DFT results

Calculations on Pca2₁ ZrO2 with In on 3.12% and Nb on 3.12% of the cation sites (σ = 0, one Zr30InNbO64 SQS supercell, coherent polarization reversal with polar/spacer layer exchange) with r²SCAN (remark: not checked against measurements) yield an E_reversed − E_initial (dopants fixed in place) of -0.3 meV per formula unit and a Psp (half the switching charge along c) of 51.3 μC/cm². With LAK on r²SCAN geometries, we obtain for In-doped Ge (Fd-3m, 3.4×10²⁰ cm⁻³, 0.781 at.% substitutional In) (periodically doped with neutral impurities, r2SCAN cell parameters from before doping, excluding SOC, CB edge read at the L point) (remark: not checked against measurements) an energy of the lowest split conduction-band-edge level in the doped crystal relative to the undoped edge of 0.016 eV, an unfolding weight of the lowest-energy CBM sublevel of 85 %, a conduction band edge shift ΔEc on doping (second-lowest split level) of 0.105 eV and a CB-edge spectral weight in the 2nd-lowest split level of 12 %. Calculations on the gas-phase reaction GeMe3(nPr) → GeHMe3 + propene with transition-state theory on CCSD(T)//PBE0-D3(BJ) (remark: not checked against measurements) yield a log10 of the HPL rate constant k∞ in s⁻¹ at 200 °C of -28.9, a log10 of the HPL rate constant k∞ in s⁻¹ at 300 °C of -21.5 and a log10 of the HPL rate constant k∞ in s⁻¹ at 400 °C of -16.2. Calculations on the surface dissociation step SiClF* + * → SiF* + Cl* on Ni/Si-terminated NiSi(111) with optB88-vdW//rev-vdW-DF2 (remark: the same calculation in rev-vdW-DF2 missed its lab check; no saddle, as the path falls straight to the products) yield a proposed-path barrier height above the adsorbed initial state of 0.30 eV. With r²SCAN-D4//ωB97X-D3(BJ), we obtain for the Sc⁺ + OH + 2e⁻ product channel in the electron ionization of gas-phase Sc(OH) (remark: not checked against measurements; an electronic state is unsure) a thermochemical threshold at 0 K of 11.25 eV. Calculations on cleavage fracture on a (111) plane decorated with Ta_Cu substitutional defects in Cu (copper) (Fm-3m) (Γ_Ta = 4.52 nm⁻² (1 per 4 primitive 2D cells), cell charge q = 0, cleaved between atomic planes spaced by 2.06 Å) with PBEsol on rescaled r²SCAN geometries (remark: the same calculation in r2SCAN missed its lab check) yield an E_seg per Ta atom (bulk → relaxed cleavage surface, negative values weaken cohesion) of 0.10 eV and a relative change in relaxed work of separation with respect to the pure crystal of 2.1 %. With r²SCAN ΔSCF on r²SCAN+rVV10 geometries, we obtain for a C atom (bonded to 3 H and C) of intact adsorbed EtSH on pristine iridium (111) substrate (areal coverage of 0.98 per square nanometer) (remark: not checked against measurements) a core-level C 1s binding-energy shift (relative to C bonded to 3 H and C in gaseous EtSH, after adding the adsorbate-free surface's work function) of -0.86 eV, an initial-state part of the C 1s shift (relative to C bonded to 3 H and C in gaseous EtSH, after adding the adsorbate-free surface's work function) of 1.31 eV and a final-state (screening) part of the C 1s shift (relative to C bonded to 3 H and C in gaseous EtSH, after adding the adsorbate-free surface's work function) of -2.17 eV. Calculations on gaseous GeMe2(NH2)⁻ (singlet, anion of: amidodimethylgermanium) with ωB97X-D3(BJ) yield a Hirshfeld charge q(Ge) of -0.11 e, a min. Hirshfeld charge per Me ligand of -0.30 e, a most positive sum of stockholder (Hirshfeld) atomic charges over one methyl ligand of -0.28 e and a sum of Hirshfeld atomic charges in the amido ligand of -0.30 e. With HSE06 on r²SCAN geometries, we obtain for an O atom (bonded to 2 In and 2 Zn at 1.96 to 2.12 Å) in a-InGaZnO (In:Ga:Zn = 5:1:6) (pristine structure from quench run 3) (remark: such values missed their lab check; a learned potential made the glass) a C_Q (e²qQ/h) of ¹⁷O of 3.46 MHz. Calculations on nickel in an interstitial position (Ni(i)) in zinc blende boron phosphide (each chemical potential set to the energy per atom of the pure element) with rev-vdW-DF2 with HSE06 band edges (remark: a lower state may be missing; not checked against measurements) yield a formation energy ΔEf with the Fermi level at the center of the bandgap of 2.77 eV and a most stable charge state with the Fermi level at midgap of 0.00 e. Calculations on the gas-phase ligand substitution of ZrCl4 with SiH3N(CH3)2, giving Zr(N(CH3)2)Cl3 and releasing SiH3Cl with r²SCAN-D4//ωB97X-D3(BJ) (remark: not checked against measurements) yield a 298 K reaction enthalpy of 17.4 kJ mol⁻¹. With DD-PBE0 on HSE06 geometries, we obtain for a substitutional boron impurity at the aluminum site (BAl) in AlN (aluminum nitride) (charge +1, spin 1/2, about Cs symmetry, nucleus: B with 3 N at 1.53 Å, part of the defect, 2.7 Å from the atom with the most spin) an isotropic ¹¹B hyperfine coupling constant of -0.27 MHz, a ¹¹B anisotropic hyperfine constant b (A∥ = a + 2b) of 0.74 MHz, a ¹¹B nuclear quadrupole coupling eQV_zz/h of 3.72 MHz and a local spin population from Voronoi analysis of 0.001 electrons.